PBE predicts that the (110) surface of PbBi [P4/mmm] (7.5 Å film) (remark: doubtful) has a density of states N(E) averaged over approximately E_F ± 0.2 eV of 0.581 states/eV per atom.